First-principles data

gallium diffusion in bulk face-centered cubic copper was studied in RPBE (remark: the same calculation in r2SCAN missed its lab check), where its energy of the substitutional Ga above the most stable state of Ga there equals 0.00 eV and its energy of the pair of substitutional Ga and a vacancy on Cu sites above the most stable state of Ga there equals 0.90 eV. The reaction O-H* + O-ZnCl* → (O)2Zn* + HCl (later ligand exchange; following O-H* + ZnCl2 → O-ZnCl* + HCl; the grafted Zn is bonded to one O and one OH of the surface) on hydroxylated wurtzite ZnO(0001) bearing 5.6 bridging OH groups per nm² (periodic cell with a 1.08 nm² cross section) was studied in r2SCAN+rVV10 (remark: the polar slab has an unscreened field), where its calculated gap of the thin slab with its surface states (before the step) equals 1.58 eV and its calculated gap of the thin slab with its surface states (after the step, with any gaseous product gone) equals 1.43 eV. perovskite-type NaTaO3 (P1 phase, (001) film, biaxial strain of +2%) was studied in DD-PBE0 on r2SCAN+rVV10 geometries (remark: not checked against measurements), where its calculated band gap equals 4.27 eV. Within DD-RSH-CAM, Pd on Si's site in HfSiO4 (I41/amd) is found to have a lowest stable charge of -4 e. Within RPBE//rev-vdW-DF2, MoCl5 adsorbed on Mo(321) precovered with 7.2 Cl per nm² (1.11 nm² cell) (remark: the same calculation in rev-vdW-DF2 missed its lab check on clean surfaces; the layer rearranges into a higher form than its reference, and a lower one may exist; an adsorbed state may be short-lived; it may split as it lands) is found to have a change in adsorption energy from the clean surface (positive if weaker) of 5.38 eV. Within r2SCAN on HSE06 geometries, the Ga(As)-C(As) complex in zinc-blende gallium monoarsenide (charge 0, spin 1/2, about Cs symmetry, nucleus: Ga with 4 As at 2.45 to 2.46 Å, 6.17 Å from the atom with the most spin, mean of 2 alike) (remark: probably depends on the cell's size; the isotropic part lacks core polarization; in a test radical the isotropic part was over 25% off the all-electron value) is found to have an isotropic ⁶⁹Ga hyperfine coupling a of 15.8 MHz and an axial ⁶⁹Ga hyperfine coupling b (A∥ = a + 2b) of 6.28 MHz. the aqueous cleavage of the Si-N bond of Si(NH2)2(OH)-NHSiH3 (a cluster model of silicon nitride) by H3PO4 (no further explicit waters, etchant at 1 mol/L, associative path) was studied in ωB97M-V/SMD//B3LYP-D4 (remark: this method missed its lab check; the change with temperature is unreliable; probably overstates the barrier, as another protonated group would leave first; ωB97M-V's Si-N barriers are far below those from measured etch rates), where its Gibbs energy barrier at 80 °C (largest rise from the reactants or any minimum reached first) equals 41.2 kJ/mol, its log10 of the Eyring rate per bond in s⁻¹ (80 °C, 1 mol/L of etchant) equals 6.8, its Gibbs energy barrier at 160 °C (largest rise from the reactants or any minimum reached first) equals 42.2 kJ/mol and its log10 of the Eyring rate per bond in s⁻¹ (160 °C, 1 mol/L of etchant) equals 7.9. Within optB88-vdW//rev-vdW-DF2, the dissociation of adsorbed PtI into adsorbed Pt and I on Pt(111) (remark: this method puts whole depositions too far uphill) is found to have a reaction energy (each species adsorbed separately) of 0.18 eV. Within r2SCAN meta-GGA, Zn_Hf defect near the interface between amorphous HfO2 and the amorphous InGaZn4O7 beneath it (1.1 Å from interface 2 into the amorphous HfO2 layer, 6 O neighbours, Fermi level at the valence-band maximum of amorphous InGaZn4O7, elemental references hcp Zn and hcp Hf) (remark: one site in one model; not converged with the cell's size; not checked against measurements) is found to have a formation energy (charge -2) of 9.75 eV. Within PBEsol ΔSCF on HSE06 geometries, an Al atom (bonded to 3 O at 1.78 to 1.83 Å and 1 Al at 2.66 Å; 1.5 Å from the defect's centre; 4.7 Å into the amorphous Al2O3 from the interface) at an O vacancy (charge 0; 5.1 Å into the amorphous Al2O3 from the interface) in a stack of a-HfO2 on a-Al2O3 (remark: atoms' shifts narrowly missed their lab check; one small model of the interface; the frozen core made Al's shifts 12% off in test molecules) is found to have a core-level Al 2p binding-energy shift (relative to the mean line inside the amorphous Al2O3 without the defect) of -0.96 eV, an initial-state part of the Al 2p shift (relative to the mean line inside the amorphous Al2O3 without the defect) of -0.40 eV and a final-state (screening) part of the Al 2p shift (relative to the mean line inside the amorphous Al2O3 without the defect) of -0.56 eV. SiMe3Cl adsorbed on GaN(10-10), with one OH on each top Ga and one H on each top N (coverage 1.01 per nm², reacted: split into SiC3H10O (with OH from the surface, unbound) and Cl (on Ga), 1 Si-Cl bond opened) was studied in HSE06-D3//r2SCAN+rVV10 (remark: not checked against measurements; other products may be lower), where its reactive adsorption energy from the gas (negative if exothermic) equals -1.41 eV. the transition state of the gas-phase protolysis MoO2Br2 + CH3SH → MoO2(CH3S)Br + HBr (singlet path) was studied in ωB97X-D3(BJ), where its magnitude of the imaginary frequency equals 287 cm-1 and its total Hirshfeld charge on the first reactant's atoms equals -0.09 e.